Computed values

HISS run on Mg3Y3IrPt2 in P-62m, (10-10) surface, 6.3 Å film (remark: doubtful) finished: density of states within about 0.2 eV of the Fermi level = 0.523 states/eV per atom
GGA-PBEsol run on Co13Ni3 in Amm2, neutral nickel vacancy defect (next to 9 Co and 3 Ni), 32-atom simulation cell finished: density of states within about 0.4 eV of the Fermi level = 1.006 states/eV per atom, spin polarisation near the Fermi level = -56.52 %, net spin moment of the cell = 45.43 μB, largest spin moment on one atom = 1.718 μB
HSE run on LaNbO4 (010) surface in P2/c, d_slab = 11.3 Å finished: electron affinity = 2.6 eV
PBEsol+DMFT run on Mn3Se4Te2 in P3m1, neutral selenium vacancy defect (site 1 of 4), 36-atom simulation cell finished: largest lasting moment of a d shell in the paramagnet = 3.744 μB, largest instantaneous moment of a d shell = 3.882 μB
GGA-PBEsol run on CuSbF6 in Fm-3m, titanium-for-antimony substitution, substitution level 1/4 finished: density of states within about 0.4 eV of the Fermi level = 0.304 states/eV per atom, spin polarisation near the Fermi level = -56.71 %, net spin moment of the cell = 1 μB, largest spin moment on one atom = 0.278 μB
MACE-MPA-0 (machine-learned potential) run on TiMnGaC in P6_3mc finished: bulk modulus = 117 GPa
r2SCAN+rVV10 run on SrPtAgGa2 in Cmme, gold-for-silver substitution, substitution level 1/6 finished: substitution energy = -0.8 eV
r²SCAN run on PtZn3 (100) surface in Pmmn, d_slab = 8.7 Å finished: mean distance to the nearest neighbour = 2.607 Å, distance between the film's outermost nuclei = 6.839 Å, shortest distance between two atoms = 2.563 Å
GGA-PBEsol run on CaMg6Y2 in P6/mmm finished: calculated band gap = 0.0 eV
rigid-ion Morse (force field) run on Mg4ZrTiO8 in P-1 finished: volume = 13 Å³/atom
PBEsol+DMFT run on TiCo2Al2 (11-20) surface in R3m, d_slab = 4.1 Å finished: calculated band gap = 0.0 eV
vdW-DF2 run on InGa3Se2S2 in P-3m1, neutral indium vacancy defect, 48-site supercell, all Δμ = 0 relative to the elemental phases (remark: doubtful: it includes the strain energy of another functional's geometry) finished: formation energy = 1.6 eV
GGA-PBEsol run on CoCu4, (0001) slab, film thickness ~10 Å, {111}-oriented with respect to the parent cubic axes, Ru in place of the outermost Cu finished: mean distance to the nearest neighbour = 2.495 Å, height between the outermost atoms = 8.504 Å, distance from a replaced site to the nearest atom of the rest of the film = 2.622 Å
SevenNet-0 (machine-learned potential) run on FeCoNi2 in P-3m1 finished: bulk modulus = 189 GPa
r²SCAN run on Cd3ZnS4 in R3m finished: lattice constant a = 4.059 Å, lattice constant c = 40.17 Å
r²SCAN run on Au3Cu (311) surface in Pm-3m, d_slab = 3.6 Å finished: surface energy = 1.1 J/m2
MS1 run on CuAgB2Se4 in I-4 finished: volume = 18 Å³/atom
r2SCAN+SOC run on TaMo8 (110) surface in I4/mmm, d_slab = 13.3 Å finished: density of states within about 0.2 eV of the Fermi level = 0.708 states/eV per atom
optPBE-vdW run on Zr3Ir2PdAl3, (10-10) slab, slab thickness of about 12 Å, indexed in the ordered cell, Zr atoms nearest the surface replaced with Hf finished: work function = 4.3 eV
r²SCAN run on ScCuSnS3 (110) surface in Cmc2_1, d_slab = 7.2 Å finished: ionization potential = 5.2 eV
r²SCAN run on Rh5Zn4Si in P4/mmm finished: lattice constant a = 2.953 Å, lattice constant c = 15.04 Å, density = 10.18 g/cm³, mean distance to the nearest neighbour = 2.541 Å, shortest distance between two atoms = 2.499 Å
HSE run on WCo4Al (10-10) surface in P-3m1, d_slab = 12.0 Å finished: work function = 4.4 eV
GGA-PBEsol run on ZrGeO4 in P2_1/c finished: hole mass (harmonic mean over directions) = 1.897 m_e
GGA-PBEsol run on La3CoGa3Ge2 in P-62m finished: lowest optical phonon at the zone centre (negative if imaginary) = 73.56 cm⁻¹
SevenNet-0 (machine-learned potential) run on GaB4P5 in R3m, neutral boron vacancy defect (site 3 of 4), 40-site supercell, all Δμ = 0 relative to the elemental phases finished: formation energy = 2.1 eV
r²SCAN run on Ag4SiGeS6 in P2_1 (remark: doubtful: the cell and its end members may not have kept one structure) finished: energy of mixing from Ag2SiS3 and Ag2GeS3 in the P21/c structure = 1.060 meV/atom
r2SCAN+SOC run on La6Sc3CoPt5 in C2/m, two widely spaced dopants finished: density of states within about 0.4 eV of the Fermi level = 0.922 states/eV per atom
GGA-PBEsol run on CrMn2Si in P4/mmm, neutral silicon vacancy defect, 32-atom simulation cell finished: mean outward shift of the defect site's first shell of neighbours = -0.003 Å, largest shift of a host atom = 0.047 Å
GGA-PBEsol run on LiCe2O3H (100) surface in Immm, d_slab = 8.6 Å finished: work function = 2.4 eV
r²SCAN run on HgRhF6 in R-3, neutral mercury self-interstitial, 32-site supercell, all Δμ = 0 relative to the elemental phases (remark: doubtful) finished: formation energy = -1.0 eV
HSE run on La8Bi2As3PTe2 in C2/m finished: calculated band gap = 0.0 eV
r2SCAN+rVV10 run on HfZrGa6 in P4/mmm, aluminum-for-gallium substitution (next to 8 Ga and 4 Hf), substitution level 1/24 finished: substitution energy = 0.0 eV